formula & space group & case & functional & share of the equilibrium shape on {1 0 13} [%] \\
\hline
Sc10C3O8 & R-3m & face: (1 0 13) & r2SCAN & 31 \\